Computed values

Crystal & Symmetry & Method & Result \\
\hline
Na2CoFeF8 & Cmmm & HSE06 & calculated bandgap energy 3.62 eV \\
La4Pd7Au & P-1 & r2SCAN & atomic volume 21.7 Å³/atom \\
monoclinic lanthanum cadmium rhodium oxide La$_{2}$CdRhO$_{6}$ & P2$_{1}$/c & r2SCAN & CBM effective mass 7.20 m_e \\
TiAl3C3 & P63/mmc & r2SCAN & V$_{zz}$ at the Ti nucleus -1.00 ×10²¹ V/m²; quadrupole asymmetry parameter for titanium 0.00; Ti quadrupolar coupling constant C$_{Q}$ (absolute value) 5.96 MHz; max. NQR freq. (Ti) 1.28 MHz \\
monoclinic iodine pentachloride & Pm & r2SCAN+rVV10 & ΔE$_{f}$ -0.20 eV/atom \\
Sc5SiTe4 & I4/m & r2SCAN & net magnetization 0.07 μB per atom \\
monoclinic cesium lanthanum cobalt chloride CsLaCoCl$_{6}$ & C2 & HSE06 & calculated E$_{g}$^dir 4.68 eV \\
rhombohedral gallium hafnium selenide GaHf$_{4}$Se$_{8}$ & R-3m & r2SCAN+rVV10 & orbital-resolved DOS at E$_{F}$ for Ga 4s (eV⁻¹ per Ga atom) 0.062; orbital-resolved DOS at E$_{F}$ for Ga 4p (eV⁻¹ per Ga atom) 0.021; orbital-resolved DOS at E$_{F}$ for Hf 5d (eV⁻¹ per Hf atom) 0.74; orbital-resolved DOS at E$_{F}$ for Se 4p (eV⁻¹ per Se atom) 0.088 \\